First-principles data

Compound; Space group; Theory; Result
Sr2Pt7AlAs3; I-4m2, tetragonal; r²SCAN; "absorptive part of the interband relative permittivity at 0.5 eV 59; absorptive part of the interband relative permittivity at 0.75 eV 44; absorptive part of the interband relative permittivity at 1 eV 32; absorptive part of the interband relative permittivity at 1.25 eV 33; absorptive part of the interband relative permittivity at 1.5 eV 29; absorptive part of the interband relative permittivity at 2 eV 19"
ordered CaIn0.5Ga3.5; P-4m2, tetragonal; r²SCAN; "absorptive part of the interband relative permittivity at 0.5 eV 54; absorptive part of the interband relative permittivity at 0.75 eV 26; absorptive part of the interband relative permittivity at 1 eV 17; absorptive part of the interband relative permittivity at 1.25 eV 18; absorptive part of the interband relative permittivity at 1.5 eV 27; absorptive part of the interband relative permittivity at 2 eV 32"
MnPd4Pt4; I4/mmm, tetragonal; r²SCAN; "absorptive part of the interband relative permittivity at 0.5 eV 107; absorptive part of the interband relative permittivity at 0.75 eV 67; absorptive part of the interband relative permittivity at 1 eV 47; absorptive part of the interband relative permittivity at 1.25 eV 37; absorptive part of the interband relative permittivity at 1.5 eV 29; absorptive part of the interband relative permittivity at 2 eV 21"
ordered Hf0.5Ti0.5Pd2; C2/m, monoclinic; r²SCAN; "absorptive part of the interband relative permittivity at 3 eV 22; absorptive part of the interband relative permittivity at 5 eV 12"
Sr2CuH6; I4/mmm, tetragonal; r²SCAN; "absorptive part of the interband relative permittivity at 0.5 eV 7.2; absorptive part of the interband relative permittivity at 0.75 eV 3.3; absorptive part of the interband relative permittivity at 1 eV 3.5; absorptive part of the interband relative permittivity at 1.25 eV 1.4; absorptive part of the interband relative permittivity at 1.5 eV 0.55; absorptive part of the interband relative permittivity at 2 eV 0.37"
Sc3Au2Zn2; Cmmm, orthorhombic; r²SCAN; "absorptive part of the interband relative permittivity at 3 eV 7.2; absorptive part of the interband relative permittivity at 5 eV 11"
Sc6Ir7Ga16; Fm-3m, cubic; r²SCAN; "absorptive part of the interband relative permittivity at 3 eV 9.1; absorptive part of the interband relative permittivity at 5 eV 12"
Zr3BiTe; P21/m, monoclinic; r2SCAN+rVV10; "absorptive part of the interband relative permittivity at 3 eV 12; absorptive part of the interband relative permittivity at 5 eV 9.4"
CuPtCl5; C2/c, monoclinic; r2SCAN+U+rVV10; "absorptive part of the interband relative permittivity at 3 eV 5.3; absorptive part of the interband relative permittivity at 5 eV 1.6"
MgCu4As2; P42/mnm; r²SCAN; "absorptive part of the interband relative permittivity at 0.5 eV 19; absorptive part of the interband relative permittivity at 0.75 eV 12; absorptive part of the interband relative permittivity at 1 eV 12; absorptive part of the interband relative permittivity at 1.25 eV 13; absorptive part of the interband relative permittivity at 1.5 eV 14; absorptive part of the interband relative permittivity at 2 eV 21"
Ca3Au2Sb2; C2/m, monoclinic; r2SCAN+rVV10; "absorptive part of the interband relative permittivity at 0.5 eV 8.3; absorptive part of the interband relative permittivity at 0.75 eV 7.9; absorptive part of the interband relative permittivity at 1 eV 6.8; absorptive part of the interband relative permittivity at 1.25 eV 9.7; absorptive part of the interband relative permittivity at 1.5 eV 12; absorptive part of the interband relative permittivity at 2 eV 10"
YPt2Cu2; I4/mmm, tetragonal; r²SCAN; "absorptive part of the interband relative permittivity at 3 eV 14; absorptive part of the interband relative permittivity at 5 eV 6.6"
CoNiPt; I4mm, tetragonal; r²SCAN; "absorptive part of the interband relative permittivity at 3 eV 12; absorptive part of the interband relative permittivity at 5 eV 5.4"
ordered SrMg0.5Zn1.5; Fmmm, orthorhombic; r²SCAN; "absorptive part of the interband relative permittivity at 0.5 eV 48; absorptive part of the interband relative permittivity at 0.75 eV 21; absorptive part of the interband relative permittivity at 1 eV 21; absorptive part of the interband relative permittivity at 1.25 eV 17; absorptive part of the interband relative permittivity at 1.5 eV 10; absorptive part of the interband relative permittivity at 2 eV 5.5"
ScPd6Cu; Fm-3m; r²SCAN; "absorptive part of the interband relative permittivity at 0.5 eV 68; absorptive part of the interband relative permittivity at 0.75 eV 31; absorptive part of the interband relative permittivity at 1 eV 31; absorptive part of the interband relative permittivity at 1.25 eV 27; absorptive part of the interband relative permittivity at 1.5 eV 21; absorptive part of the interband relative permittivity at 2 eV 20"
YbCd3O4; Cmmm, orthorhombic; r²SCAN; "absorptive part of the interband relative permittivity at 0.5 eV 5.0; absorptive part of the interband relative permittivity at 0.75 eV 1.7; absorptive part of the interband relative permittivity at 1 eV 1.6; absorptive part of the interband relative permittivity at 1.25 eV 1.1; absorptive part of the interband relative permittivity at 1.5 eV 0.96; absorptive part of the interband relative permittivity at 2 eV 0.60"
ZrNi2Sn2; P4/nmm; r²SCAN; "absorptive part of the interband relative permittivity at 0.5 eV 50; absorptive part of the interband relative permittivity at 0.75 eV 39; absorptive part of the interband relative permittivity at 1 eV 26; absorptive part of the interband relative permittivity at 1.25 eV 24; absorptive part of the interband relative permittivity at 1.5 eV 22; absorptive part of the interband relative permittivity at 2 eV 20"
La2Rh3PdIn2; P3m1; r²SCAN; "absorptive part of the interband relative permittivity at 0.5 eV 91; absorptive part of the interband relative permittivity at 0.75 eV 48; absorptive part of the interband relative permittivity at 1 eV 30; absorptive part of the interband relative permittivity at 1.25 eV 27; absorptive part of the interband relative permittivity at 1.5 eV 20; absorptive part of the interband relative permittivity at 2 eV 17"
SrAgGa2Sn; Imm2, orthorhombic; r²SCAN; "absorptive part of the interband relative permittivity at 0.5 eV 46; absorptive part of the interband relative permittivity at 0.75 eV 28; absorptive part of the interband relative permittivity at 1 eV 24; absorptive part of the interband relative permittivity at 1.25 eV 22; absorptive part of the interband relative permittivity at 1.5 eV 23; absorptive part of the interband relative permittivity at 2 eV 26"
Hf2Si; Pnma, orthorhombic; r²SCAN; "absorptive part of the interband relative permittivity at 3 eV 17; absorptive part of the interband relative permittivity at 5 eV 10"
YbRh2Ge2; I4/mmm, tetragonal; r²SCAN; "absorptive part of the interband relative permittivity at 0.5 eV 67; absorptive part of the interband relative permittivity at 0.75 eV 48; absorptive part of the interband relative permittivity at 1 eV 32; absorptive part of the interband relative permittivity at 1.25 eV 25; absorptive part of the interband relative permittivity at 1.5 eV 17; absorptive part of the interband relative permittivity at 2 eV 17"
HfTa2Ru3; P4/mmm; r²SCAN; "absorptive part of the interband relative permittivity at 3 eV 26; absorptive part of the interband relative permittivity at 5 eV 16"
Sn6As2Se3S; C2/m, monoclinic; r2SCAN+rVV10; "absorptive part of the interband relative permittivity at 3 eV 18; absorptive part of the interband relative permittivity at 5 eV 4.2"
La3IrPt2Zn3; P-62m, hexagonal; r²SCAN; "absorptive part of the interband relative permittivity at 0.5 eV 90; absorptive part of the interband relative permittivity at 0.75 eV 54; absorptive part of the interband relative permittivity at 1 eV 43; absorptive part of the interband relative permittivity at 1.25 eV 33; absorptive part of the interband relative permittivity at 1.5 eV 23; absorptive part of the interband relative permittivity at 2 eV 11"
TaMoAu; P21/m, monoclinic; r²SCAN; "absorptive part of the interband relative permittivity at 0.5 eV 67; absorptive part of the interband relative permittivity at 0.75 eV 35; absorptive part of the interband relative permittivity at 1 eV 28; absorptive part of the interband relative permittivity at 1.25 eV 27; absorptive part of the interband relative permittivity at 1.5 eV 29; absorptive part of the interband relative permittivity at 2 eV 24"
Sc6P2Te3S; C2/m, monoclinic; r²SCAN; "absorptive part of the interband relative permittivity at 3 eV 6.9; absorptive part of the interband relative permittivity at 5 eV 8.7"
TiCoPdSn; F-43m; r²SCAN; "absorptive part of the interband relative permittivity at 0.5 eV 66; absorptive part of the interband relative permittivity at 0.75 eV 28; absorptive part of the interband relative permittivity at 1 eV 30; absorptive part of the interband relative permittivity at 1.25 eV 25; absorptive part of the interband relative permittivity at 1.5 eV 20; absorptive part of the interband relative permittivity at 2 eV 16"
ScMgPd2Al2; P-3m1; r²SCAN; "absorptive part of the interband relative permittivity at 0.5 eV 75; absorptive part of the interband relative permittivity at 0.75 eV 31; absorptive part of the interband relative permittivity at 1 eV 19; absorptive part of the interband relative permittivity at 1.25 eV 17; absorptive part of the interband relative permittivity at 1.5 eV 19; absorptive part of the interband relative permittivity at 2 eV 9.1"
WPt8Zn2; C2/m; r²SCAN; "absorptive part of the interband relative permittivity at 3 eV 20; absorptive part of the interband relative permittivity at 5 eV 6.5"
MoZn3; P63/mmc, hexagonal; r²SCAN; "absorptive part of the interband relative permittivity at 0.5 eV 20; absorptive part of the interband relative permittivity at 0.75 eV 26; absorptive part of the interband relative permittivity at 1 eV 32; absorptive part of the interband relative permittivity at 1.25 eV 24; absorptive part of the interband relative permittivity at 1.5 eV 18; absorptive part of the interband relative permittivity at 2 eV 20"
Hf2Ni2Cu; Immm, orthorhombic; r²SCAN; "absorptive part of the interband relative permittivity at 0.5 eV 53; absorptive part of the interband relative permittivity at 0.75 eV 38; absorptive part of the interband relative permittivity at 1 eV 40; absorptive part of the interband relative permittivity at 1.25 eV 34; absorptive part of the interband relative permittivity at 1.5 eV 28; absorptive part of the interband relative permittivity at 2 eV 21"
Au2In; Cmc21; r²SCAN; "absorptive part of the interband relative permittivity at 0.5 eV 38; absorptive part of the interband relative permittivity at 0.75 eV 52; absorptive part of the interband relative permittivity at 1 eV 64; absorptive part of the interband relative permittivity at 1.25 eV 48; absorptive part of the interband relative permittivity at 1.5 eV 39; absorptive part of the interband relative permittivity at 2 eV 21"